1. FeCo2Ge4 (space group C2/m), (001)-plane biaxial strain: +2.4%, cell clamped out of plane: DFT-r2SCAN magnetization M 0.3 μ_B/atom
2. RhMnNi2Se8 (space group C2/m), under 2 GPa pressure: DFT-r2SCAN (remark: not the ground state) magnetization M 0.2 μ_B/atom
3. HfFeBC (space group P4/nmm): OFR2 (remark: not the ground state) magnetization M 0.3 μ_B/atom
4. ZrTa2Fe3 (space group P4/mmm), FM state: WC magnetization M 0.3 μ_B/atom
5. Hf4Mn2Fe3Co3 (space group C2/m): DFT-PBEsol (remark: doubtful) magnetization M 0.6 μ_B/atom
6. ScPt2Ni (space group I4/mmm): DFT (LDA) magnetization M 0.1 μ_B/atom
7. CoPd3 (space group Pmmn), up-up-down-down spin configuration: DFT-r2SCAN magnetization M 0.0 μ_B/atom; vs experimental value: CoPd3 (phase not stated): saturation moment per atom 0.84 μB
8. Co2Pt3Cu2 (space group R3m): DFT-PBEsol (remark: doubtful) magnetization M 0.1 μ_B/atom
9. C20H16Br4FeS8Se8 (space group P-1), -0.5% axial strain in the [010] direction: SOGGA magnetization M 0.1 μ_B/atom
10. Ca3RuO6 (space group C2/m): DFT-r2SCAN magnetization M 0.2 μ_B/atom
11. CdNiO2 (space group Pmmm): DFT-PBEsol magnetization M 0.0 μ_B/atom
12. BaLuFe4O7 (space group I-4): DFT-PBEsol magnetization M 1.3 μ_B/atom
13. Co4Ga (space group I4/m), -1.2% biaxial strain in the (001) plane: DFT (LDA) magnetization M 0.9 μ_B/atom
14. TiCo6Si5 (space group Cmmm), at 6 GPa: mBEEF magnetization M 0.5 μ_B/atom
15. VPd5 (space group Cmmm), (100)-plane biaxial strain: -1.6%: DFT-r2SCAN magnetization M 0.2 μ_B/atom
16. Mo6Co7 (space group R-3m), +2.4% uniaxial strain along [0001], other dimensions held: DFT-PBEsol magnetization M 0.1 μ_B/atom
17. MnPt7 (space group I4/mmm), uniaxial [110] strain of +1.5%, laterally clamped: DFT-PBEsol magnetization M 0.6 μ_B/atom
18. Na2CoNiO4 (space group C2/m): DFT-PBEsol magnetization M 0.1 μ_B/atom
19. FeCo5Ga4 (space group P4/mmm), (100)-plane biaxial strain: +1.6%, cell clamped out of plane: DFT-r2SCAN (remark: doubtful) magnetization M 0.5 μ_B/atom
20. Cr2NiAu (space group P4/mmm), -1.2% axial strain in the [110] direction: DFT-HSE06 magnetization M 0.2 μ_B/atom
21. FeSi2 (space group P6/mmm): r2SCAN+rVV10 magnetization M 0.9 μ_B/atom
22. La3Co2N6 (space group I4/mmm): PBEsol+SOC magnetization M 0.2 μ_B/atom
23. Ti3Ru (space group Fm-3m), at 5 GPa: DFT-PBEsol magnetization M 0.0 μ_B/atom
24. PdCo2PtGe2 (space group Amm2), under 3 GPa pressure: vdW-DF2 magnetization M 0.0 μ_B/atom
25. Co2AlSi (space group Fm-3m), spins alternating (001) planes: rVV10 magnetization M 0.0 μ_B/atom
26. YMn2B2 (space group I4/mmm): DFT-PBEsol magnetization M 0.3 μ_B/atom
27. FePt3Ni2 (space group P-1), C2/m ordered phase: r2SCAN+rVV10 magnetization M 1.0 μ_B/atom
28. Ba2CuF6 (space group I4/mmm): DFT-HSE06 magnetization M 0.1 μ_B/atom
29. Hf2CrSi2 (space group C2/m), antiferromagnetic order between adjacent (010) planes: MS1 magnetization M 0.0 μ_B/atom
30. O'3-NaNiO2 (space group C2/m), (001)-plane biaxial strain: -0.75%: DFT-PBEsol magnetization M 0.2 μ_B/atom
31. Fe6AlGaB (space group P-6), FM state: DFT-r2SCAN magnetization M 1.7 μ_B/atom
32. FeCo3 (space group Pm-3m): DFT-r2SCAN magnetization M 2.0 μ_B/atom